rev-vdW-DF2 run on ClInO in Pmmn, orthorhombic finished: magnetic moment = 0.0 μ_B/atom
HSE06+D3 run on PbBi2Se4 in R-3m finished: magnetic moment = 0.0 μ_B/atom
r²SCAN+U run on F4MnNa in Cmm2, orthorhombic (remark: the magnetic order is undecided) finished: magnetic moment = 0.7 μ_B/atom
DFT (r2SCAN) run on RbInSn2Se6 in P1 finished: magnetic moment = 0.0 μ_B/atom
DFT (r2SCAN) run on Ga3PSe3 in Cmc2_1, orthorhombic finished: magnetic moment = 0.0 μ_B/atom
DFT (r2SCAN) run on AgF6Li2 in P2_1/c, monoclinic (remark: the magnetic order is undecided) finished: magnetic moment = 0.1 μ_B/atom
DFT (r2SCAN) run on Au4CsMnZn3 in Cm, monoclinic finished: magnetic moment = 0.5 μ_B/atom
r²SCAN+rVV10 run on BiCs2I6In in Fm-3m, cubic finished: magnetic moment = 0.0 μ_B/atom